cubic yttrium(III) oxide (space group Ia$\bar{3}$), Al–F complex (Al$_\text{Y}$–F$_\text{O}$), charge state +1, C1 symmetry by PBEsol at r2SCAN's lattice → average distance between the defect Al atom and 4 neighboring O atoms 1.881 Å, average distance between the defect F atom and 3 neighboring Y atoms 2.287 Å